Calculated properties

Ge(100)-(2×1), with one H on each dimer atom, etch step (*Ge)2(*GeH)GeH + HF(g) + HF(g) → (*Ge)2(*GeH)GeF + HF(g) + H2(g) (HF replacing H, with a second HF as the proton's relay), 1.28 nm² cell by r2SCAN+rVV10 (remark: so low a frequency is only rough) → lower bound on the transition state's imaginary frequency 179 cm-1